DFT results

crystal  symmetry  system  method  result
BiMnSnO6  P42nm  (210) surface plane, O-terminated, with O, O (out of BiMnSnO2) and BiMnSn beneath and, on the other side, terminated by 4 O, with O, BiMnSnO (out of BiMnSnO2) and 3 O beneath  r2SCAN  mean surface energy γ 0.85 J/m2; average tensile surface stress (τ11 + τ22)/2 1.1 N/m
Nd2AuP2O  C2/m  (20-1) surface plane, Nd-terminated, with P beneath  r2SCAN  specific surface energy 0.94 J/m2
Ba3Al2Si2  Immm  neutral Ba vacancy, site 4j at 0.5 0 0.18, Ba-rich  r2SCAN  defect formation energy without geometry optimisation 2.49 eV
CuBe2GaS4  I-42m  (102) surface plane, terminated by 2 S, with CuBe2GaS2 beneath, from the bulk band edges  r2SCAN  ionization potential 5.66 eV